{"formula": "HgAlTeI", "sg": "P3m1, no. 156", "xc": "r²SCAN", "remark": "without LO-TO splitting", "highest-frequency Γ mode without LO–TO splitting [cm^-1]": 421}
{"formula": "IrBiS", "sg": "Pca21, no. 29", "xc": "r²SCAN", "frequency of the lowest Γ-point optical mode (negative values denote imaginary frequencies) [cm^-1]": 86.54, "κ_l,avg (300 K) [W m-1 K-1]": 14.62, "mean phonon thermal conductivity κ_ph at 300 K, excluding phonon-isotope scattering [W m-1 K-1]": 14.73}
{"formula": "MgGaAlSeSTe2", "sg": "P1, no. 1", "xc": "GGA-PBEsol", "bulk modulus [GPa]": 32}
{"formula": "TiSTe", "sg": "R-3m, no. 166", "xc": "HSE06+D3(BJ)", "elastic stiffness c33 [GPa]": 66.20, "elastic stiffness c44 [GPa]": 19.03, "VRH Poisson's ratio": 0.229}
{"formula": "AlSn3Cu2", "sg": "Fmm2, no. 42", "case": "-3.6% uniaxial strain along [010]", "xc": "MACE-MPA-0 (machine-learned potential)", "energy difference ΔE with respect to the unstrained lattice [meV atom⁻¹]": 4.196, "uniaxial stress (+ tensile, − compressive) [GPa]": -1.853}
{"formula": "AsP", "sg": "P-3m1", "case": "at 2 GPa", "xc": "rVV10", "remark": "without LO-TO splitting", "highest-frequency Γ mode without LO–TO splitting [cm^-1]": 398}
{"formula": "NaCdP", "sg": "P63/mmc, no. 194", "xc": "vdW-DF3-opt1", "elastic stiffness c33 [GPa]": 23.97, "elastic stiffness c44 [GPa]": 15.76, "VRH Poisson's ratio": 0.269, "isotropic aggregate V_P [km s⁻¹]": 3.879, "aggregate shear-wave velocity V_S [km s⁻¹]": 2.181, "θ_D from the mean sound velocity [K]": 257.2}
{"formula": "Zr3Pt4Sb4", "sg": "I-42m, no. 121", "xc": "PET-OMAD-S (machine-learned potential)", "volume per atom [Å³/atom]": 22.8}
{"formula": "MgCuPdAu", "sg": "Pmmm", "case": "on the lattice of MgPtPdAu", "xc": "GGA-PBEsol", "intrinsic resistivity at 300 K [μΩ cm]": 5.0}
{"formula": "MgScHf", "sg": "P4/nmm, no. 129", "xc": "r²SCAN-L", "near-Fermi-level density of states (DOS, window half-width ≈ 0.2 eV) [states/eV per atom]": 0.944}
{"formula": "Cs3TaS2Se2", "sg": "Fmm2, no. 42", "case": "-2% biaxial strain in the (001) plane", "xc": "HSE", "remark": "without LO-TO splitting", "highest-frequency Γ mode without LO–TO splitting [cm^-1]": 438}
{"formula": "HfMoV4", "sg": "F-43m", "xc": "GGA-PBEsol", "VRH Poisson's ratio": 0.427, "isotropic aggregate V_P [km s⁻¹]": 5.095, "aggregate shear-wave velocity V_S [km s⁻¹]": 1.819, "θ_D from the mean sound velocity [K]": 251.2}